With SCAN, we obtain for hexagonal columbium carbide (NbC) (P6₃/mmc) a near-Fermi-level density of states (DOS, window half-width ≈ 0.2 eV) of 0.394 states/eV per atom and a mean Fermi speed of 5.445 10⁵ m/s.
Calculations on trigonal ordered MoS₀.₅Se₁.₅ (P3̄m1) with GFN1-xTB (tight binding) (remark: doubtful: it relaxed to a cell whose proportions differ from the given one's by over 8%) yield an elastic stiffness coefficient c33 of 72.30 GPa, an elastic stiffness coefficient c44 of 5.46 GPa and a Hill-averaged Poisson ratio of 0.297.